[WC] Mg2AuAg(110) in #225, thickness t = 11.5 Å: DOS near EF (about ±0.2 eV) = 0.366 states/eV per atom
[DFT-PBEsol] In2GaAl3P6 in P3m1, Pb substituting for In (site 1 of 2), 1 in 6 (remark: doubtful): total spin magnetic moment of the cell = 0.110 Bohr magnetons, largest local spin magnetic moment μ_spin = 0.013 Bohr magnetons
[mBEEF] Ir2Al8Ge in C2/m, Sn substituting for Al (15-fold site), 4.17% Sn: DOS near EF (about ±0.4 eV) = 0.226 states/eV per atom
[DFT-HSE06] SrPtZn(010) in #62, thickness t = 6.7 Å: theoretical VBM–CBM gap = 0.00 eV
[DFT-HSE06] CaMg3Zn in #11: theoretical VBM–CBM gap = 0.00 eV
[DFT-PBEsol] NbPd6Zn in #123, neutral vacant Nb site (VNb), 32 atoms per supercell: DOS near EF (about ±0.4 eV) = 0.784 states/eV per atom
[mTASK] TiRuSi(010) in #62, thickness t = 3.9 Å: DOS near EF (about ±0.2 eV) = 0.575 states/eV per atom
[DFT-r2SCAN] BaMg2Zn2Ge2 in #166, Sb atom occupying a Ge lattice site (SbGe), site fraction 1/8: DOS near EF (about ±0.4 eV) = 0.204 states/eV per atom
[DFT (LDA)] NiCu2Al(100) in #119, thickness t = 9.1 Å: workfunction = 4.59 eV
[DFT-PBEsol] La2PtGa in #11, neutral vacant Ga site (VGa), 32 atoms per supercell: DOS near EF (about ±0.4 eV) = 0.999 states/eV per atom
[vdW-DF2] Sc3Mn2PdGe3 in Amm2, (010) surface, 22.5 Å film (remark: not the ground state): workfunction = 3.86 eV
[r²SCAN+D4+SOC] Ag2ZnIn in I4/mmm, Au substituting for Ag, 1 in 16: DOS near EF (about ±0.4 eV) = 0.276 states/eV per atom
[DFT-HSE06] SnGe3O8 in C2/m: theoretical largest gap near EF = 3.395 eV, theoretical gap between the highest occupied and lowest unoccupied levels = 3.395 eV
[DFT-PBEsol] ZrFe6P4 in #187, neutral vacant P site (VP) (9-fold site), 33 atoms per supercell: DOS near EF (about ±0.4 eV) = 0.764 states/eV per atom, near-EF spin polarization = -18.44 %, total spin magnetic moment of the cell = 8.148 Bohr magnetons, largest local spin magnetic moment μ_spin = 1.837 Bohr magnetons
[r²SCAN+SOC] Nb5SnGe2 in #69: DOS near EF (about ±0.4 eV) = 0.419 states/eV per atom
[DFT-r2SCAN] Ag2B2SSe3 in #1: a-axis length = 5.714 angstrom, lattice constant b = 5.992 angstrom, unit cell dimension c = 9.956 angstrom, theoretical density = 5.759 g cm⁻³, average nearest-neighbor distance ⟨dNN⟩ = 2.156 angstrom, average distance d_avg from S to the 2 nearest atoms = 1.932 angstrom